Computed values

| crystal | symmetry | system | theory | remark | result |
|---|---|---|---|---|---|
| an isolated pair of neutral Xe and Os atoms | - | lowest electronic state found, spin-unrestricted | scalar-relativistic PBE0 | unlike r2SCAN's | net number of unpaired spins (2.2 Å apart) 2 |
| alpha-Al2O3 | #167 | Pt_Al | HSE06 | - | distance from the Pt atom to its nearest neighbour, O (charge +2) 1.90 Å; displacement of the Pt atom from the lattice site (charge +2) 0.09 Å; distance from the Pt atom to its nearest neighbour, O (charge +1) 1.98 Å; displacement of the Pt atom from the lattice site (charge +1) 0.09 Å; distance from the Pt atom to its nearest neighbour, O (charge 0) 1.99 Å; displacement of the Pt atom from the lattice site (charge 0) 0.03 Å |